DFT results

We ran ωB97X-D3(BJ) on the gas-phase protolysis Ti(N(CH3)2)3Cp + N2H4 → Ti(N(CH3)2)2(NH2NH)Cp + HN(CH3)2 and found that its r(Ti–N) for the bond formed in the first product is 1.95 Å, its Mayer bond order (MBO) of the newly formed Ti–N bond in the first product is 1.37, its Ti Hirshfeld charge (first product) is 0.40 e, its H-N distance (new bond, second product) is 1.01 Å and its Mayer bond order of the new H-N bond in the second product is 0.98.
We ran ωB97X-D3(BJ) on the reactant complex of the gas-phase silylation Ti(N(CH3)2)4 + SiH2Cl2 → Ti(N(CH3)2)3(SiHCl2) + HN(CH3)2 (singlet state) and found that its Ti–N distance (bond broken in the reaction) is 2.11 Å, its bond order (Mayer) of the Ti–N bond broken on going from reactants to products is 0.52, its H–Si distance (bond broken in the reaction) is 1.48 Å, its bond order (Mayer) of the H–Si bond broken on going from reactants to products is 0.94, its Ti–Si distance (bond formed in the reaction) is 3.27 Å and its Ti–Si Mayer BO (bond made in the reaction) is 0.06.